Simulation summary

We ran r2SCAN on polar orthorhombic (Pca21) Hf0.5Zr0.5O2 with Pb on 3.12% of the cation sites and compensating vacancies on 1.56% of the O sites (stress-free, one quasi-random Zr16Hf15PbO63 cell, single domain, axis 1 the long one and 3 along the polarization as counted from fluorite) (remark: not checked against measurements) and found that its e$_{33}$ is -1.28 C/m², its e$_{31}$ is -1.88 C/m², its e$_{32}$ is -1.74 C/m², its e$_{15}$ is -0.30 C/m² and its e$_{24}$ is 0.66 C/m².
We ran r2SCAN+rVV10 on the reaction Zr* + 4 F* + 3 SiCl4(g) → Zr vacancy + ZrFCl3(g) + 3 SiFCl3(g) at a top Zr atom (originally bonded to 6 F) on ZrF$_4$ in amorphous form (1.39 nm² cell) (remark: this method missed its lab check on which materials etch; one site of one small amorphous model) and found that its overall reaction energy per atom removed is 1.94 eV.
We ran r2SCAN ΔSCF on an O atom (neighbours Zn at 1.86 Å (which has 3 O), Zn at 1.93 Å (4 O), Zn at 1.94 Å (4 O); 3.38 Å from the defect) at an O vacancy holding one H (charge -1; as H on metal; the missing O was bonded to 2 In and 1 Zn; nearest metals Ga at 1.1 Å, Zn at 1.8 Å, Zn at 2.0 Å, In at 3.3 Å and Zn at 3.4 Å) in non-crystalline In–Ga–Zn oxide with [In]:[Ga]:[Zn] = 3:1:1 (remark: not checked against measurements; a learned potential made the glass; it may ionize in a larger cell; metals trap two of the electrons, and in HSE06 such forms are almost never as stable as charge +1; without the cell's charged background, about 0.2 eV higher per unit of positive charge) and found that its O 1s core-level shift (CLS) from the mean O binding energy in the pristine film is -0.53 eV.
When Al on C's site in C [Fd-3m] (charge -1) is calculated with HSE06, the direction-independent on-site spring constant k of aluminum is 44.0 eV/Å².
We ran PBEsol ΔSCF on HSE06 geometries on an N atom (bonded to 3 Si at 1.67 to 1.84 Å; 1.8 Å from the defect's centre; 1.8 Å into the amorphous Si3N4 from the interface) at a Si dangling bond (backed by two N and one O) (charge 0; spin moment 1 μB; 0.7 Å into the amorphous Si3N4 from the interface) in a stack of SiO$_2$ on the Si$_3$N$_4$ substrate (remark: atoms' shifts narrowly missed their lab check; one small model of the interface) and found that its initial-state part of ΔE$_B$(N 1s) w.r.t. the mean E$_B$ of interior sites in amorphous Si$_3$N$_4$ with the defect absent is 0.10 eV and its N 1s final-state shift, referenced to the mean peak position in the interior of the pristine amorphous Si$_3$N$_4$ is 0.03 eV.
When wurtzite GaN co-doped with Zn (16.7% of cation sites) and Nb (8.33% of cation sites) (stress-free, one quasi-random Ga36Zn8Nb4N48 cell) is calculated with r2SCAN (remark: not checked against measurements), the electromechanical coupling coefficient k_t² is 1.9 %.
We ran LAK ΔSCF on r2SCAN geometries on the O atom (of those within 4 Å) whose 1s level changes most at an O vacancy holding two H (charge 0) in non-crystalline In–Ga–Zn oxide with [In]:[Ga]:[Zn] = 1:3:2 (remark: not checked against measurements; a learned potential made the glass; some sites aren't minima in HSE06; some sites include a lasting rearrangement of the glass) and found that its O 1s ⟨ΔE$_b$⟩ over 6 sites (zero at the mean O binding energy of the film without defects) is -0.17 eV, its O 1s BE shift vs. the defect-free film's O mean (lowest of 6 sites) is -0.44 eV, its O 1s chemical shift with respect to the average O 1s binding energy in the defect-free film, highest of 6 sites is 0.42 eV and its dispersion (1 s.d.) of oxygen 1s core-level shifts among 6 sites is 0.31 eV.
We ran PBE0-D3(BJ)/SMD//B3LYP-D4 on the aqueous cleavage of the Si-O bond of Si(CH2SiH3)(OH)2-OSiH3 (a cluster model of a low-k film or a silane's monolayer) by HF (3 further explicit waters, etchant at 1 mol/L, associative path) (remark: this method missed its lab check) and found that its overall free-energy barrier ΔG‡ (25 °C, largest climb from the reactants or any earlier minimum) is 62.0 kJ/mol and its per-bond log10 TST rate (rate in s⁻¹) for 1 M etchant at T = 25 °C is 1.9.
We ran r2SCAN ΔSCF on HSE06 geometries on a C atom (bonded to 4 Si at 1.88 to 2.02 Å; 2.0 Å from the defect's centre; 1.2 Å into the 4H-SiC from the interface at the Si face (0001) of 4H-SiC) at a Si dangling bond (backed by three C) (charge -1; 0.4 Å into the 4H-SiC from the interface at the Si face (0001) of 4H-SiC) in a stack of SiO2 on the polar faces of 4H-SiC (model 3) (remark: atoms' shifts narrowly missed their lab check; one small model of the interface) and found that its C 1s XPS peak shift toward higher binding energy relative to the mean line inside defect-free 4H-SiC is -0.56 eV.
When fluorine in an interstitial position next to fluorine replacing oxygen in α-quartz SiO$_2$ [P3$_2$21] (in its lowest form at each charge) is calculated with r2SCAN (remark: not checked against measurements), the lowest principal elastic dipole moment at charge 0 (positive sign: defect expands the lattice) is 3.2 eV, the intermediate principal elastic dipole component, charge 0 (sign convention: positive = expansive) is 8.0 eV and the largest principal value of the elastic dipole tensor in charge state 0 (positive for lattice expansion) is 11.3 eV.
When EtOH adsorbed on Si(100)-(2×1), with one H on each dimer atom (coverage 0.85 per nm², intact) is calculated with rev-vdW-DF2//r2SCAN+rVV10 (remark: not checked against measurements), the electronic adsorption energy ΔE$_{ads}$, exothermic negative is -0.30 eV.
When the gas-phase reaction Ru(MeCp)(dmpd) + NH3 → Ru(dmpd)(NH2) + MeCpH (dmpd: 2,4-dimethylpentadienyl) is calculated with PBE0-D3(BJ), the imaginary frequency of the transition state (absolute value) is 936 cm⁻¹, the R$_{TS}$(N-H) for bond breaking is 1.455 Å, the R$_{TS}$(Ru-C) for bond breaking is 2.982 Å, the TS C-H bond distance (bond being made) is 1.258 Å and the TS Ru-N bond distance (bond being made) is 2.056 Å.
When the gas-phase reaction AlMeCl2 + HF → AlMeFCl + HCl is calculated with ωB97M(2)//PBE0-D3(BJ), the heat of reaction at 298 K (ΔH, negative if exothermic) is -24.7 kJ/mol.
We ran r2SCAN on an In atom (bonded to 6 O; 2.71 Å from the defect) at interstitial H (charge +1; as a hydroxyl; nearest metals In at 2.5 Å, In at 2.6 Å, In at 2.7 Å, In at 2.7 Å and In at 3.0 Å) in non-crystalline In–Ga–Zn oxide with [In]:[Ga]:[Zn] = 5:1:3 (remark: not checked against measurements; a learned potential made the glass; without the cell's charged background, about 0.2 eV higher per unit of positive charge; with the core hole its sign may differ) and found that its In 1s binding energy shift in the initial-state approximation, relative to the In mean in the pristine film is 0.22 eV and its change in the atom's initial-state In 1s binding energy on introducing the defect is 0.18 eV.
We ran HSE06 on r2SCAN geometries on R3m-phase InGaZnO$_4$ doped on the Ga site at Sb/(Sb + Ga) = 11.1 at.% (1.4×10²¹ Sb atoms/cm³) (crystal with Ga and Zn in separate layers, periodic array of neutral dopants, at the undoped r2SCAN lattice, no spin-orbit coupling) (remark: not checked against measurements) and found that its doping-induced valence band edge shift (aligned at the host cores) is 0.003 eV, its spectral weight P$_{Km}$(k) of the valence band edge state is 97 % and its VBM weight on Sb is 0.2 %.
We ran TASK on r2SCAN geometries on 4H-SiC:B (P63mc, 1.56% of C sites, [B] = 7.6×10²⁰ cm⁻³) (periodic array of neutral dopants, site beside 4 Si (quasi-cubic), at the undoped r2SCAN lattice, site symmetry 3m, no spin-orbit coupling) (remark: not checked against measurements; another form is close in energy, and other methods may prefer it; its carriers are neither clearly free nor bound) and found that its doping-induced shift of the lowest level of the split conduction band edge (minority spin) is 0.022 eV, its spectral weight of the lowest component of the split conduction band minimum in the minority-spin channel is 65 %, its shift of the second-lowest minority-spin CBM-derived level upon doping is 0.095 eV and its minority-spin spectral weight of the second-lowest level of the split conduction band edge is 32 %.
We ran HSE06 on r2SCAN geometries on an O atom (bonded to 1 In and 2 Ga; 2.25 Å from the defect) at interstitial H (charge +1; as a hydroxyl; nearest metals Ga at 2.4 Å, In at 2.7 Å, Ga at 2.8 Å, Ga at 3.0 Å and In at 3.2 Å) in amorphous In-Ga oxide (In:Ga = 2:1) (remark: such values missed their lab check; a learned potential made the glass) and found that its nuclear quadrupole coupling constant C_Q of ¹⁷O is 6.36 MHz.
We ran rev-vdW-DF2 on the reaction TiCpCl3* → Ti(cyclo[CCHCHCHCH])Cl3* + H* on Si-terminated C54-TiSi2(111) (remark: this method missed its lab check) and found that its activation energy (E$_a$) relative to the adsorbed reactant state is 0.96 eV and its transition-state energy referenced to the vapor-phase reactant is 0.36 eV.
We ran ωB97M-V//ωB97X-D3(BJ) on gaseous SnMe2(CH2SiMe3) (name: dimethyl(trimethylsilylmethyl)tin) (remark: not checked against measurements) and found that its EA_ad is 1.76 eV.
We ran HSE06 on r2SCAN geometries on an O atom (bonded to 2 Ga and 1 Zn; 3.57 Å from the defect) at an O vacancy (charge 0; the missing O was bonded to 1 In and 2 Zn; nearest metals In at 1.7 Å, Zn at 1.7 Å, Zn at 2.9 Å, Ga at 3.1 Å and Ga at 3.3 Å) in low-density a-InGaZnO$_4$ (ρ = 5.24 g/cm³) (remark: such values missed their lab check; a learned potential made the glass) and found that its nuclear quadrupole coupling constant C_Q of ¹⁷O is 6.19 MHz.
We ran rev-vdW-DF2 on the reaction Si2* → 2 Si* on Mo(110) (remark: not checked against measurements) and found that its ΔE$_{rxn}$ (species adsorbed separately) is 0.06 eV.
When the gas-phase reaction Al(N(CH3)2)I2 → AlHI2 + CH3NCH2 is calculated with optB88-vdW//PBE0-D3(BJ) (remark: not checked against measurements), the ΔH$_{rxn}$ at 298 K is 173.2 kJ/mol.
We ran r2SCAN+rVV10//rev-vdW-DF2 on Co(acac)2 adsorbed on Co/Si-terminated CoSi2(110) (acac: acetylacetonate) (remark: the same calculation in rev-vdW-DF2 missed its lab check on binding energies; may be bound too weakly, as this method favours another spin) and found that its harmonic ΔG$_{ads}$ at 200 °C, 10 Pa is -1.59 eV, its harmonic ΔG$_{ads}$ at 300 °C, 10 Pa is -1.25 eV and its harmonic ΔG$_{ads}$ at 400 °C, 10 Pa is -0.91 eV.
We ran HSE06//r2SCAN+rVV10 on the reaction O(surface) + F2(g) → 2 F(surface) + 1/2 O2(g) on rearranged bare β-Ga$_2$O$_3$(010) after 2-for-1 replacement of oxygen by fluorine (7.3 O replaced per nm²) (1.37 nm² cell) (remark: not checked against measurements; a rebuilt layer, which a real surface needn't reach) and found that its ΔE$_r$ averaged over coverage from 0 to this value is -4.89 eV.